Simulation summary

(10-10) Zr2RuGa3 surface in #194, film thickness 4.5 Å by vdW-DF3-opt2 => work function Φ 3.7 eV
Mg2ZrRh in I4/mmm, (100) surface, 10.7 Å film by PBEsol => work function Φ 3.7 eV
(0001) Mg4Cu2Zn surface in #166, film thickness 21.1 Å by PBEsol => work function Φ 3.4 eV
(11-20) Cu2Sb3 surface in #167, film thickness 14.0 Å by PBEsol => work function Φ 4.5 eV